| crystal | space group | system | functional | remark | result |
|---|---|---|---|---|---|
| amorphous SiO2 | - | one Cl2 molecule | r2SCAN on r2SCAN+rVV10 geometries | not checked against measurements; a learned potential made the glass | solution energy at the lowest site (from the free gas, negative if bound, median over 5 cells) -0.20 eV |
| rhombohedral lithium niobate | R3c | Zn substituting for Li (Zn_{Li}) | DD-RSH-CAM | this method missed its lab check on levels | emission width at 300 K (hole capture at charge 0) 0.73 eV |
| beryllium oxide (BeO) | P6_3mc | glide on (10-10) with slip vector 1/3[-12-10], slip between atomic layers 1.51 Å apart, 3% compression along the plane normal, energies as enthalpies at fixed normal stress | LDA on r2SCAN geometries | not checked against measurements | unstable stacking fault energy (relaxed only along the normal) 3108 mJ/m² |
| monoclinic zirconium dioxide | - | Cl substituting for O (Cl_{O}), charge 0, spin 1/2, on the O site with 3 Zr at a mean 2.09 Å, about C1 symmetry, nucleus: Zr with 7 O at 2.06 to 2.28 Å, 3.12 Å from the atom with the most spin | HSE06 hybrid DFT | hardly checked against measurements for such a metal; much of the isotropic part may be the PAW potential's error; the isotropic part is numerically unsure by about 3 MHz; the orbital term is left out, and may be large; the isotropic part lacks core polarization | principal ⁹¹Zr hyperfine value (smallest in size) 17.7 MHz; principal ⁹¹Zr hyperfine value (middle in size) 33.8 MHz; principal ⁹¹Zr hyperfine value (largest in size) 40.9 MHz |
| Cu2O(100) with 5.6 bridging OH per nm² (a model of copper's native oxide) | - | MoCl5 adsorbed on a full inhibitor layer of aniline (bound by aniline + OH* → C6H6N* + H2O; 4.2 per nm²), less one molecule per cell,, 1.43 nm² cell | transition-state theory on rev-vdW-DF2//r2SCAN+rVV10 | not checked against measurements; the adsorbed precursor is ionized, so this holds only at about one per cell; with estimated vibrations | Arrhenius activation energy of molecular desorption (400 °C) 1.27 eV; log10 of the rate constant of molecular desorption in s⁻¹ (250 °C) 4.0; log10 of the rate constant of molecular desorption in s⁻¹ (400 °C) 6.8; log10 of the rate constant of molecular desorption in s⁻¹ (550 °C) 8.5 |
| amorphous InGaZnO4 (cooled at 3 K/ps) | - | O atom (bonded to 1 Ga and 2 Zn; 2.67 Å from the defect) at interstitial H (charge -1; as H on metal; nearest metals Zn at 1.8 Å, In at 1.9 Å, Zn at 2.5 Å, In at 3.4 Å and Zn at 3.5 Å) | HSE06 on r2SCAN geometries | such values missed their lab check; a learned potential made the glass; usually not the lowest form at this charge; includes a lasting rearrangement of the glass | quadrupole coupling C_Q of ¹⁷O 6.23 MHz |
| pristine TiN(100) | - | acetylacetone (enol) adsorbed, in-plane cell area 1.16 nm² | r2SCAN+rVV10 | - | change in the cell's dipole moment on adsorption (positive if its positive end points outward) -0.27 e Å; change in work function on adsorption 0.39 eV; zero-point correction to the adsorption energy 0.01 eV; harmonic entropy of adsorption (250 °C, 1 bar) -225 J/(mol K) |
| reaction CHCHCH* → C2H2* + CH* on Si-terminated IrSi(011) (axes b < a < c) | - | - | RPBE//rev-vdW-DF2 | not checked against measurements | reaction energy (each species adsorbed separately) 1.38 eV |
| amorphous Al2O3 with a surface OH density of 7.2 nm⁻² | - | surface O atom (bonded to H and 2 Al, and to Hf of the adsorbate; donating an H bond to O; 1.4 Å below the adsorbate-free surface's top heavy atom) beside intact adsorbed HfCl4, θ = 0.90 nm⁻² | r2SCAN+rVV10 | one small patch, and a learned potential made the glass; the surface is metastable, as it has a lower form; a bond of the surface opens | bond length O-H 1.00 Å; shortest bond length O-Al 1.87 Å; longest bond length O-Al 1.92 Å; bond length O-Hf (to the adsorbate) 2.35 Å; hydrogen-bond length from H to its acceptor (donated to O) 1.76 Å |
| bare Cu(111) surface | - | Si atom (in C2H6ClSi; bonded to 2 C and Cl, and to 3 Cu of the surface) of reacted SiMe2Cl2 (split into C2H6ClSi (on Cu) and Cl (on Cu)), θ = 1.14 nm⁻² | RPBE ΔSCF on r2SCAN+rVV10 geometries | not checked against measurements; other products may be lower | core-level Si 2p3/2 binding-energy shift (relative to Si bonded to 2 C and 2 Cl in gaseous SiMe2Cl2, after adding the adsorbate-free surface's work function) -2.92 eV |
| a single Rh adatom at an A step (with a square microfacet), with Zn in every second site of its edge, of Rh(111) | - | - | transition-state theory on r2SCAN+rVV10 with PBEsol's prefactor | this method missed its lab check on barriers; the slab's magnetism may be an artefact; the added element's arrangement is assumed | rate per path of descending the step by a hop (25 °C) 0.0015 s⁻¹; rate per path of descending the step by a hop (100 °C) 1.7 s⁻¹; rate per path of descending the step by a hop (250 °C) 5200 s⁻¹; rate per path of descending the step by a hop (400 °C) 440000 s⁻¹ |
| HfO2 | Pca21 | Nb on Hf's site | DD-RSH-CAM | less sure for a partly filled d or f shell; a charge may not be stable; this method missed its lab check | transition level above valence band (-3/-4) 6.30 eV; transition level below conduction band (-3/-4) 0.81 eV |
| pristine Ru(0001) surface | - | reaction Si2H6 → SiH3* + SiH3* (dissociative adsorption), in-plane supercell area 1.01 nm² | r2SCAN+rVV10 | not checked against measurements; other bonds change too | reaction energy (from the separated reactants to the product) -5.98 eV |
| Si(100)-(2×1), with one OH and one H on each dimer, and every OH on the same side of the row | - | O atom (in C2H4O2; bonded to C, and to Si of the surface) of reacted acetic acid (inserted into a surface Si-Si bond), coverage 0.85 per nm² | r2SCAN ΔSCF on r2SCAN+rVV10 geometries | other products may be lower | core-level O 1s binding energy (from the vacuum level of the adsorbate-free surface, calibrated to one measured line) 536.19 eV |
| Cl-transfer step from adsorbed Al(CH3)2Cl to the Mo(111) surface, Al(CH3)2Cl* → Al(CH3)2* + Cl* | - | - | harmonic transition-state theory on r2SCAN+rVV10//rev-vdW-DF2 | the same calculation in rev-vdW-DF2 missed its lab check on barriers | log10 of the forward rate constant in s⁻¹ (200 °C) 9.4; log10 of the forward rate constant in s⁻¹ (300 °C) 9.9; log10 of the forward rate constant in s⁻¹ (400 °C) 10.3; log10 of the backward rate constant in s⁻¹ (300 °C, per site at unit coverages) 8.5; log10 of the reaction probability per collision from the gas (300 °C) 0.0 |
| titanium-doped tetragonal-phase HfO2 (P42/nmc), doping level 6.25% of cation sites | - | +1% biaxial strain relative to the polar phase's (111) plane, lowest-energy orientation for this phase, one Hf30Ti2O64 SQS cell | r2SCAN+rVV10 | not checked against measurements; the tetragonal cell is distorted, and is tetragonal only on average | mean optical permittivity 4.81 |
| (0001) face of beta-Si3N4 bearing 6.0 NH2 and 6.0 NH species per square nanometre | - | C atom (in C3H7Cl2Si; bonded to 2 H and 2 C) of the adsorbed product of the step N-H* + Si(nPr)Cl3 → N-Si(nPr)Cl2* + HCl, θ = 0.67 nm⁻² | HSE06 ΔSCF on r2SCAN+rVV10 geometries | not checked against measurements; the product may have lower forms | core-level C 1s binding-energy shift (relative to C bonded to 2 H and 2 C in gaseous Si(nPr)Cl3) -1.92 eV |
| hydrogenated amorphous silicon carbonitride (SiCN:H) with 39% H (modelled as Si36N22C28H54) | - | reaction Si-H + HCl → Si-Cl + H2 of one molecule with one Si-H bond, at one 1.5 Å bond picked as typical, with the attacked Si bonded to 1 H, 1 N and 2 C, and the leaving H to 1 Si, in the product | r2SCAN+rVV10 | the glass is a bond-switching model | Bader charge of the attacked Si 2.82 e; Bader charge of the molecule's Cl -0.78 e |
| P + Nb system (two neutral atoms in free space) | - | head-on approach along the lowest potential curve found, at the stated c.m. energy | scalar-relativistic CCSD(T) | not checked against measurements | distance of closest approach (at 3000 eV) 0.355 Å |
| germanium (Ge) | Fd-3m | under [210] uniaxial tensile stress | r2SCAN meta-GGA | - | transverse strain (along [001], at 1% tensile strain) -0.3 %; transverse strain (along [001], at 2.5% tensile strain) -0.8 %; transverse strain (along [001], at 5% tensile strain) -1.5 %; transverse strain (along [001], at 7.5% tensile strain) -2.3 %; transverse strain (along [001], at 10% tensile strain) -3.2 %; transverse strain (along [001], at 12.5% tensile strain) -3.9 % |
| beta-silicon carbide | - | Cu substituting for Si (Cu_{Si}) | HSE06 hybrid DFT | - | distance from the Cu atom to its nearest neighbour, C (charge -2) 2.01 Å; displacement of the Cu atom from the lattice site (charge -2) 0.01 Å |
| ZnEt2 adsorbed on hydroxylated β-Ga2O3(010), with 5.8 terminal OH and 5.8 bridging OH per nm² | - | undissociated, 0.73 molecules/nm² | rev-vdW-DF2//r2SCAN+rVV10 | not checked against measurements | adsorption energy (negative if bound) -0.71 eV |
| gaseous MoCl3(OH)2 | - | - | ωB97M-V//PBE0-D3(BJ) | - | ground-state spin multiplicity 2 |
| heavily doped InAs (F-43m) with 1.56% substitution of In by Ge ([Ge] = 2.8×10²⁰ cm⁻³) | - | ordered neutral dopants, r2SCAN+rVV10 lattice parameters of the pristine host, spin-orbit coupling neglected | TASK on r2SCAN geometries | the same calculation in HSE06 missed its lab check | calculated change in the band gap (undoped host with as many electrons in jellium) -0.011 eV |